Computed values

At the optB88-vdW//rev-vdW-DF2 level, CHCHCCHCH adsorbed on Si-terminated HfSi(210) (axes b < c < a) (remark: the same calculation in rev-vdW-DF2 missed its lab check) shows a formation energy with CH₄(g) and H₂(g) as reference states of 5.10 eV.
At the HSE06 (relaxed in HSE06) + transition-state theory with r²SCAN prefactors level, an O vacancy in amorphous InGaZnO4 of low density (5.24 g/cm³) (168-atom sample no. 6) (remark: a learned potential made the glass; not checked against measurements; corrected for the glass's own relaxation) shows an Ea of defect diffusion in charge state +2, 100–400 °C of 1.79 eV and a log10 of the pre-exponential factor of the diffusion coefficient in cm²/s, q = +2, from 100 to 400 °C of -0.4.
At the ωB97X-D3(BJ) level, gaseous ReO3Me⁻ (doublet, anion of: methyltrioxorhenium) shows a largest O–Re–O bond angle of 123 °.
According to r²SCAN+rVV10, the reaction PH2* → PH* + H* (decomposition of an adsorbed fragment; the group's H moves to a surface Si atom that is two bonds from its site, and its P atom bonds to a surface Si atom that is two bonds from its site) at the two atoms of one dimer (Ge-PH2 and Ge-H) on clean Si(001)-(2×1) apart from the reaction site (surface supercell of 2.36 nm²) (remark: a bare dimer is flat rather than buckled in some state) has a ΔZPE‡ of -0.11 eV and a change in the calculated reaction energy on including ZPE of 0.00 eV.
At the r²SCAN+rVV10 level, the reaction O-SiH2(NEt2)* → O-SiH2(NHEt)* + CH2=CH2 (alkene elimination; following O-H* + SiH2(NEt2)2 → O-SiH2(NEt2)* + HNEt2; the grafted Si is bonded to one O of the surface) on amorphous SiO2 with 4.1 OH per nm² (1.45 nm² cell) (remark: one patch of a glass that a learned potential made) shows a q_Bader of the reacting O atom at the TS of -1.49 e and a q_Bader of the reacting N atom at the TS of -1.45 e.
According to PBEsol, diffusion of the Mn_Cu-Va_Cu complex in Cu [Fm3̄m, #225] (path: the lowest for long-range travel) (remark: a rival form or path lies close; this method missed its lab check) has an activation volume for migration (positive when the barrier increases with pressure) of 1.6 Å3, a dE_m/dε for in-plane biaxial strain, (111) plane (ε > 0 in tension) of -21 meV/%, a min. dE_m/dε over orientations (uniaxial stress ∥ [100], tensile ε > 0) of -63 meV/% and a max. dE_m/dε over orientations (uniaxial stress ∥ [100], tensile ε > 0) of 32 meV/%.
According to HSE06 on r²SCAN geometries, a Zn atom (bonded to 4 O; 3.79 Å from the defect) at an O vacancy (charge 0; the missing O was bonded to 1 Ga and 2 Zn; nearest metals Ga at 1.6 Å, Zn at 1.6 Å, Zn at 2.8 Å, Zn at 3.0 Å and Zn at 3.3 Å) in amorphous In-Ga-Zn-O (In:Ga:Zn = 2:1:1) (remark: such values missed their lab check; a learned potential made the glass) has a ⁶⁷Zn NMR quadrupolar coupling parameter C_Q of 20.8 MHz.
According to HSE06, near-interface V_O, monoclinic HfO₂(001) on amorphous SiO₂ (site 3.5 Å inside monoclinic HfO₂, counted from interface 2, coordinated to 3 Hf) (remark: one site in one model; this method missed its lab check) has a -1/-2 trap level above the valence band edge of amorphous SiO₂ of 6.04 eV and a (-1/-2) charge transition level below the CBM of amorphous SiO₂ of 1.43 eV.